Calculated properties

At the HSE06 on r2SCAN geometries level, an O atom (bonded to 2 In, 1 Ga and 1 Zn; 3.10 Å from the defect) at an O vacancy (charge 0; the missing O was bonded to 2 In and 1 Zn; nearest metals Zn at 1.6 Å, In at 1.9 Å, In at 2.5 Å, Ga at 3.0 Å and Ga at 3.5 Å) in amorphous InGaZnO4 of low density (4.75 g/cm³) (remark: such values missed their lab check; a learned potential made the glass) shows a C_Q(¹⁷O) of -2.48 MHz.